We ran r2SCAN+rVV10 on the reaction Sn-O-H* + Ti(OMe)4 → Sn-O-Ti(OMe)3* + MeOH (next cycle's ligand exchange; following O-H* + SnCl4 → O-SnCl3* + HCl and then O-SnCl3* + H2O → O-SnCl2(OH)* + HCl and then O-SnCl2(OH)* + H2O → O-SnCl(OH)2* + HCl and then O-SnCl(OH)2* + H2O → O-Sn(OH)3* + HCl; the grafted Sn is bonded to one O and one OH of the surface) on α-cristobalite SiO2(101) with a single-silanol density of 4.9 nm⁻² (1.63 nm² supercell) (remark: the starting surface has a lower form) and found that its highest occupied level of the slab relative to the vacuum level before the reaction is -7.86 eV and its lowest unoccupied orbital energy of the unreacted slab on the vacuum scale is -2.91 eV.